Relaxed structures from a DFT study of Sc on Ga's site next to Sn on Ga's site in GaN (P63mc)

They can include metastable forms, forms that only their symmetry keeps from distorting, and reference structures, such as a clean host or a free molecule. Many lattices were held, and may come from another functional. Learned potentials proposed many of the starting structures, and made any amorphous part.

A supercell with the defect (76 Ga, 78 N, 1 Sc and 1 Sn atoms, charge +1), relaxed in r2SCAN:
156
Lattice="11.1438 -2.7574 5.1846 -1.592 -8.2721 10.3692 6.3679 -5.5148 -10.3692" pbc="T T T"
N 7.959 -6.532 -8.45
Ga 6.329 -7.395 -7.775
N 9.539 -7.355 -5.826
N 12.696 -7.357 -5.829
N 6.364 -7.349 -5.829
N 4.769 -4.599 -5.815
Ga 6.372 -9.194 -5.189
Ga 4.769 -6.438 -5.176
Ga 11.126 -6.435 -5.177
Ga 7.953 -6.473 -5.144
N 6.381 -9.179 -3.244
N 9.556 -9.188 -3.233
N 12.734 -9.19 -3.236
N 15.916 -9.192 -3.235
N 4.777 -6.435 -3.229
N 7.959 -6.435 -3.215
N 11.132 -6.43 -3.23
N 3.185 -3.683 -3.232
N 6.364 -3.676 -3.217
Ga 4.777 -10.064 -2.618
Ga 7.964 -10.103 -2.602
Ga 11.145 -10.111 -2.595
Ga 14.316 -10.116 -2.595
Ga 9.552 -7.355 -2.582
Ga 12.717 -7.355 -2.593
Ga 15.856 -7.363 -2.575
Ga 6.365 -7.349 -2.582
Ga 4.773 -4.6 -2.585
Ga 7.958 -4.594 -2.584
N 4.773 -9.972 -0.681
N 6.474 -12.927 -0.644
N 7.965 -10.1 -0.645
N 11.148 -10.108 -0.642
N 14.328 -10.107 -0.644
N 12.733 -7.352 -0.642
N 3.168 -7.32 -0.641
N 6.382 -7.328 -0.635
N 9.555 -7.349 -0.635
N 4.784 -4.602 -0.637
N 7.964 -4.589 -0.639
N 11.148 -4.596 -0.635
N 3.211 -1.87 -0.647
Sc 4.746 -11.933 -0.113
Ga 8.024 -11.941 -0.053
Ga 1.616 -0.978 -0.053
Ga 11.17 -11.944 -0.004
Ga 14.33 -11.945 -0.008
Ga 6.383 -9.154 -0.005
Ga 9.563 -9.184 -0.003
Ga 12.737 -9.187 -0.001
Ga 4.777 -6.434 0.001
Ga 7.969 -6.422 0.003
Ga 11.146 -6.434 0.003
Ga 14.316 -6.433 0.004
Ga 3.193 -3.698 -0.003
Ga 6.371 -3.679 0.001
Ga 9.554 -3.679 -0.005
N 8.045 -11.903 1.921
N 14.322 -11.935 1.94
N 3.168 -9.177 1.95
N 9.565 -9.179 1.95
N 12.736 -9.185 1.95
N 3.187 -3.7 1.95
N 9.547 -3.69 1.942
N 9.542 -14.703 1.951
N 4.695 -11.905 1.983
N 11.164 -11.94 1.95
N 6.369 -9.196 1.953
N 1.581 -6.434 1.956
N 4.775 -6.444 1.953
N 7.96 -6.438 1.954
N 11.146 -6.432 1.953
N 6.366 -3.679 1.953
Sn 6.377 -12.874 2.592
Ga 9.611 -12.874 2.601
Ga 12.748 -12.865 2.591
Ga 4.754 -10.054 2.612
Ga 7.982 -10.061 2.599
Ga 11.152 -10.103 2.594
Ga 14.323 -10.1 2.592
Ga 12.735 -7.35 2.594
Ga 3.173 -7.342 2.594
Ga 6.369 -7.349 2.594
Ga 9.557 -7.342 2.593
Ga 1.588 -4.603 2.594
Ga 4.781 -4.61 2.592
Ga 7.954 -4.602 2.592
Ga 11.139 -4.597 2.583
Ga 3.214 -1.888 2.598
Ga 6.363 -1.844 2.589
N 14.202 -15.69 4.502
N 9.549 -12.866 4.548
N 12.734 -12.866 4.546
N 1.594 -10.112 4.545
N 7.957 -10.113 4.547
N 11.139 -10.109 4.546
N 3.182 -7.352 4.545
N 6.363 -7.364 4.545
N 9.547 -7.357 4.545
N 12.73 -7.346 4.546
N 1.593 -4.595 4.544
N 4.771 -4.601 4.542
N 7.938 -4.622 4.544
N 11.133 -4.599 4.54
N 6.371 -12.869 4.641
N 4.774 -10.107 4.556
Ga 12.684 -14.712 5.177
Ga 4.74 -11.931 5.219
Ga 7.993 -11.928 5.23
Ga 11.147 -11.943 5.191
Ga 14.309 -11.904 5.179
Ga 3.177 -9.185 5.189
Ga 6.367 -9.192 5.198
Ga 9.554 -9.189 5.192
Ga 12.724 -9.179 5.187
Ga 1.594 -6.432 5.183
Ga 4.776 -6.437 5.182
Ga 7.951 -6.449 5.187
Ga 11.136 -6.441 5.181
Ga 3.186 -3.686 5.185
Ga 6.359 -3.682 5.181
Ga 9.519 -3.706 5.175
N 12.71 -14.702 7.133
N 11.138 -11.946 7.141
N 3.187 -9.192 7.138
N 6.37 -9.195 7.145
N 9.548 -9.197 7.142
N 11.135 -6.453 7.136
N 1.605 -6.429 7.136
N 4.784 -6.433 7.132
N 7.962 -6.438 7.14
N 7.962 -11.944 7.16
Ga 9.554 -12.87 7.787
Ga 12.726 -12.864 7.777
Ga 1.602 -10.121 7.77
Ga 4.776 -10.108 7.784
Ga 7.961 -10.105 7.796
Ga 11.137 -10.11 7.787
Ga 0.033 -7.369 7.763
Ga 3.2 -7.354 7.767
Ga 6.369 -7.353 7.776
Ga 9.544 -7.366 7.785
N 4.781 -10.113 9.732
N 7.966 -10.105 9.748
N 11.141 -10.109 9.745
N 3.227 -7.359 9.721
N 6.38 -7.352 9.724
N 9.555 -7.357 9.74
Ga 11.145 -11.952 10.37
Ga 3.192 -9.195 10.364
Ga 6.366 -9.186 10.364
Ga 9.554 -9.191 10.396
N 11.148 -11.959 12.323
N 6.351 -9.183 12.312
N 9.552 -9.19 12.378
Ga 7.919 -10.131 12.934
